With r2SCAN meta-GGA, we obtain for LiPb2MnO6 (lithium lead manganese oxide) [R3, No. 146] a Vzz(Li) of 0.09 ×10²¹ V/m², a quadrupole asymmetry parameter for lithium of 0.00, a size of the Li NMR quadrupolar coupling CQ of 0.083 MHz, a highest NQR transition frequency for Li of 0.041 MHz, a Vzz(Mn) of 0.12 ×10²¹ V/m² and a quadrupole asymmetry parameter for manganese of 0.00. Calculations on LaY2ZrN4 (lanthanum yttrium zirconium nitride) [P2/m, No. 10] with r2SCAN meta-GGA yield a Vzz(La) of -11.8 ×10²¹ V/m², a quadrupole asymmetry parameter for lanthanum of 0.03, a size of the La NMR quadrupolar coupling CQ of 58.5 MHz, a highest NQR transition frequency for La of 12.5 MHz, a Vzz(Zr) of -4.58 ×10²¹ V/m² and a quadrupole asymmetry parameter for zirconium of 0.23. Calculations on ZrPd7 intermetallic [Fm-3m, No. 225] with r2SCAN meta-GGA yield a Vzz(Zr) of 0.00 ×10²¹ V/m². Calculations on SrRhBi3 intermetallic [Pmn21, No. 31] with r2SCAN+rVV10 yield a Vzz(Sr) of -4.38 ×10²¹ V/m², a quadrupole asymmetry parameter for strontium of 0.49, a size of the Sr NMR quadrupolar coupling CQ of 32.3 MHz, a highest NQR transition frequency for Sr of 5.28 MHz, a Vzz(Rh) of -3.68 ×10²¹ V/m² and a quadrupole asymmetry parameter for rhodium of 0.42.